Computed values

formula & space group & system & method & result & experiment \\
\hline
Pb4CdSTe4 & R-3m & -1.6% biaxial strain in the (0001) plane & DFT-HSE06 & theoretical smallest direct gap 1.137 eV; strain energy 3.577 meV per atom; direction-averaged in-plane stress σ$_{ip}$ (positive for tension) -1.156 GPa & - \\
ScZnRhO4 & Imma & +1.5% biaxial strain in the (100) plane & DFT-HSE06 & theoretical smallest direct gap 2.569 eV & - \\
8H-SiC & P63mc & -1.5% uniaxial strain along [1-100] & r2SCAN+D3(BJ)-ATM & theoretical smallest direct gap 3.229 eV & unstrained SiC (3C, F-43m): smallest direct gap = 6.0 eV (298 K) \\
orthorhombic WO$_{3}$ & Pbcn & - & DSH & theoretical smallest direct gap 3.610 eV & WO3 (P21/c): smallest direct gap = 3.5 eV (direct optical gap, photoelectrochemical) \\
AlBAs$_{2}$ & P-4m2 & -1.6% uniaxial deformation along [001] & TPSSh & theoretical smallest direct gap 1.274 eV & - \\
ScCu$_{3}$Ga$_{2}$O$_{6}$ & P-3m1 & cell parameters taken from ScCu$_{3}$In$_{2}$O$_{6}$ & HISS & theoretical smallest direct gap 3.521 eV & - \\
AgIn$_{4}$AlSe$_{8}$ & P-42m & - & DFT-PBEsol & theoretical smallest direct gap 0.477 eV & - \\
scheelite-type YAsO$_{4}$ & I4$_{1}$/a & - & GW (G0W0@HSE06) & theoretical smallest direct gap 7.494 eV & - \\